DFT results

formula  case  functional  remark  bond-averaged F-Si ICOHP for added F atoms with Si coordination number 1 [eV]  mean fluorine–silicon bond order (ICOBI) for added fluorine bound to 1 Si
F-substituted β-Si₃N₄(101̄0) (3.0 N nm⁻² removed from the bare surface, 3 F added per N removed)  lateral cell area of 1.32 nm²  r2SCAN+rVV10  a rebuilt layer, which a real surface needn't reach; from a provisional projection  -9.01  0.67